Within HSE06+D3, HgAg2GeSe2S2 (C2) is found to have a mean atomic volume of 23.6 Å³/atom.
CdLiRbO2 (C2/m) was studied in r²SCAN, where its mean atomic volume equals 15.7 Å³/atom.
Within r²SCAN, As2TeSe2 (C2/m) is found to have a rigidity modulus of 12 GPa and an elastic modulus of 30 GPa.
Within r2SCAN+rVV10, SnRhS (P2_1/c) is found to have a ΔHf of -0.64 eV atom⁻¹.
Within r2SCAN+rVV10, a neutral sulfur vacancy in Ga4CdSb4S (R3m) is found to have a vacancy-induced change in total magnetic moment of 0.00 μ_B.
Co3GeSi2 (P6/mmm) was studied in r²SCAN, where its calculated density equals 6.73 g cm⁻³, its E_hull (compound itself excluded from the hull) equals 98 meV/atom, its E_coh equals 4.80 eV atom⁻¹ and its density of states at the Fermi energy equals 0.29 per eV per atom.
Pt7Mn3 (C2/m) was studied in r²SCAN, where its maximum local magnetic moment equals 4.11 μ_B, its saturation magnetization equals 0.00 T, its absolute spin polarisation at the Fermi level equals 0.00 % and its min(E_non-FM) − EFM equals -67 meV per magnetic atom.
Ag2ZnSiTeS3 (Cm) was studied in HSE06, where its computed bandgap energy equals 1.62 eV.
Ga4Co5Mn (C2/m) was studied in r²SCAN, where its rigidity modulus equals 87 GPa and its elastic modulus equals 223 GPa.
AgTiO(PO4) (Pna21) was studied in HSE06, where its net spin moment equals 0.00 μB/atom.
Within r²SCAN, Sc8Al24(CN)N31 (P1) (no spin) is found to have a ΔHf of -1.50 eV atom⁻¹.
Within HSE06, ThAlSbO6 (P-31c) is found to have a computed smallest direct band-gap energy Eg,dir of 6.20 eV, a calculated density of 7.05 g cm⁻³ and an E_hull (compound itself excluded from the hull) of 11 meV/atom.
KSb2Se4 (P-1) was studied in r2SCAN+rVV10, where its elongation of the Wulff polyhedron equals 1.17, its flatness of the Wulff construction equals 1.348, its relative area of the most exposed facet family in the Wulff construction equals 23 %, its average surface energy γ_avg of the Wulff particle equals 0.29 J/m², its energy of formation of a 5 nm nanocrystal equals -0.504 eV atom⁻¹ and its degree of sphericity of the equilibrium crystal habit equals 0.89.
In experiments on Tl3AsSe3 (R3m), the band gap is 1.3 eV. Tl3AsSe3 (thallium arsenic selenide) (R3m) was studied in HSE06, where its computed bandgap energy equals 1.27 eV.
A (0001) slab of D019 Rh3Mo (P6_3/mmc) was studied in RPBE, where its E_ads(H) from RPBE equals -0.56 eV, its ΔE_ads(OH) at the RPBE level equals -0.37 eV and its RPBE adsorption energy difference ΔE_H − ΔE_OH equals -0.20 eV.
Within r2SCAN+D4, Bi2Ge2S5 (P-3m1) is found to have a ΔHf of -0.29 eV atom⁻¹.